First-principles data

Crystal, Symmetry, Case, Method, "OH adsorption energy from a machine learning potential (structure relaxed with that potential, not DFT) [eV]"
monoclinic Ca₂Ni₃O₈, C2/m, "(310) surface plane, slab: large", "learned potential, on a structure that it relaxed and DFT didn't", 0.36
double perovskite strontium magnesium tungstate, I4/m, (110) surface plane, "learned potential, on a structure that it relaxed and DFT didn't", 1.06